DFT results

formula, space group, functional, remark, net moment [μB per atom]
Pb15Zr16NbO48, P1, r2SCAN, the magnetic order is undecided, 0.0